Within r2SCAN with HSE06's shift, melt-quenched amorphous silicon aluminum oxynitride (Al/(Si+Al) = 0.29, N/(N+O) = 0.71) (remark: a learned potential made the glass) is found to have a computed optical band gap E_g from the Tauc plot of 4.73 eV and a n at 633 nm of 1.914. melt-quenched amorphous Te0.35Se0.32Ge0.26S0.07 was studied in r2SCAN with HSE06's shift (remark: a learned potential made the glass; this method failed a lab check: Tauc gap, between like materials), where its computed optical band gap E_g from the Tauc plot equals 0.952 eV. melt-quenched amorphous Al0.53Si0.28Li0.11Sr0.08O1.49 was studied in r2SCAN with HSE06's shift (remark: a learned potential made the glass), where its computed optical band gap E_g from the Tauc plot equals 6.12 eV and its n at 633 nm equals 1.584. Within r2SCAN with HSE06's shift, melt-quenched amorphous Hf0.53Si0.27Al0.2O1.9 (remark: a learned potential made the glass) is found to have a computed optical band gap E_g from the Tauc plot of 5.81 eV and a n at 633 nm of 1.852.